Calculated properties

Calculations on NiAs-type SnAu (-0.5% uniaxial strain parallel to [11-20]) with DFT (r2SCAN) (remark: doubtful: the k-mesh, or the interpolation on it, may be too coarse) yield a lowest optical-branch frequency at the BZ center (negative for an imaginary mode) of 48.89 cm-1, a dimensionless electron–phonon coupling λ$_{el}$-ph of 0.540 and an electron MFP at 300 K of 9.776 nm. With DFT (r2SCAN), we obtain for triclinic Au$_2$InAsS$_4$ in P1 (in the unit cell of InAu$_2$AsSe$_4$) a lowest optical-branch frequency at the BZ center (negative for an imaginary mode) of 30.97 cm-1, an average ε$_∞$ of 6.088 and a static refractive index n(0) averaged over directions of 2.467.